crystal; symmetry; functional; long-wave birefringence by independent particles; long-wave refractive index by independent particles
F3Sn; R-3, rhombohedral; r²SCAN+rVV10 with independent particles and HSE06's gap, at long wavelengths; 0.024; 1.65
demicheleite-(I) (BiIS); -; r²SCAN+rVV10 with independent particles and r²SCAN+rVV10's gap, at long wavelengths; 0.415; 3.12
Ba2S6Th; P42/nmc, tetragonal; r²SCAN+rVV10 with independent particles and HSE06's gap, at long wavelengths; 0.100; 2.32